gas-phase ligand exchange NiH(tmeda)Cl + SiH4 → NiH2(tmeda) + SiH3Cl, tmeda: tetramethylethylenediamine by ωB97X-D3(BJ) => Ni-H distance (new bond in the first product) 1.46 Å, Ni-H Mayer bond order (new bond in the first product) 0.97, Hirshfeld charge on the Ni in the first product -0.15 e, Si-Cl distance (new bond in the second product) 2.05 Å, Si-Cl Mayer bond order (new bond in the second product) 1.13, Hirshfeld charge on the Si in the second product 0.34 e